{"formula": "near-interface Si_Al in an a-Al2O3/a-InGaZnO4 stack", "case": "0.9 Å from interface 1 in a-Al2O3, coordinated by 4 O", "xc": "HSE06", "remark": "one site in one model; shallow levels aren't counted", "equilibrium charge state over the entire bandgap of amorphous InGaZnO4 [e]": 1}
{"formula": "W on the Ga site near the a-SiO2/a-InGaZnO4 heterointerface (interface model 2)", "case": "z = 1.8 Å into amorphous InGaZnO4, with z = 0 at interface 1", "xc": "HISS", "remark": "one site in one model; shallow levels aren't counted; includes a wider rearrangement of the stack", "equilibrium charge state over the entire bandgap of amorphous InGaZnO4 [e]": 3}
{"formula": "substitutional C on an O site with added F near the amorphous HfO2/amorphous InGaZnO4 interface", "case": "z = 6.1 Å into amorphous InGaZnO4, with z = 0 at interface 1", "xc": "HISS", "remark": "one site in one model; shallow levels aren't counted; includes a wider rearrangement of the stack", "equilibrium charge state over the entire bandgap of amorphous InGaZnO4 [e]": 5}